Formula	Space group	Functional	Incompressibility [GPa]
Cd2MgS3	Cmc21, orthorhombic	r2SCAN+rVV10	62